[PBEsol] SnSi2 (Imma), (100) slab, H-passivated thin film, t = 6.1 Å: ionization potential = 4.61 eV
[PW91] InGa2AlP4 (Pm) (remark: doubtful: it includes the strain energy of another functional's geometry): ΔH_mix relative to Ga3AlP4 (Amm2) and In3AlP4 (Amm2) = 16.92 meV per atom
[LDA] SbTiO3 (R3m), (11-20) slab, d_slab = 5.6 Å: calculated Eg = 0.00 eV
[r2SCAN] Be3Mn (Pm-3m), (111) slab, d_slab = 7.4 Å (remark: doubtful: it includes the strain energy of another functional's geometry): surface energy γ = 2.78 J/m²
[r2SCAN] CsCl-type cesium hydride, (110) slab, d_slab = 16.3 Å (remark: doubtful: it includes the strain energy of another functional's geometry): surface energy γ = 0.20 J/m²
[PBEsol] orthorhombic cesium lead bromide: cell parameter a = 9.690 angstrom, lattice parameter b = 4.545 angstrom, length of lattice vector c = 16.67 angstrom, ρ = 5.246 g/cm³, mean nearest-neighbor separation = 3.085 angstrom, shortest nearest-neighbor distance = 2.855 angstrom [experiment: a = 5.874 Å (perovskite, on the paper's own axes), density 4.87 g/cm³ (orthorhombic, 300 K)]
[PBE] Y2ClF (R3m), (11-20) slab, d_slab = 7.4 Å: E_vac − E_CBM = 2.86 eV
[PET-OMAD-S+D3(BJ) (machine-learned potential)] WSSe (Imm2): atomic volume = 17.8 Å³ per atom